DFT-PBEsol run on MgZnTe₂(1 1 0) slab (space group No. 122), 6.7 Å film finished: electron affinity = 3.65 eV
sX-LDA run on indium monoantimonide-I, Pd-for-In substitution, 1 in 16 (remark: doubtful) finished: net spin moment of the cell = 1 μB, largest spin moment on one atom = 0.143 μB